Simulation summary

formula	symmetry	functional	formation enthalpy [eV per atom]
Y2In4O9	P-3	DFT-r2SCAN	-2.48
YCuOSe	P4/nmm	r²SCAN+rVV10	-2.22
HfNb6Pt	P4mm	DFT-r2SCAN	-0.24
MgGeI4	P2/m	r²SCAN+rVV10	-0.76
Na5Li4Ta3S12	P2/c	DFT-HSE06	-1.28
AgBiTe2	R-3m	DFT-HSE06	-0.20
TlNbO4	P2/c	DFT-HSE06	-1.87
KBaScF6	Imm2	DFT-r2SCAN	-3.90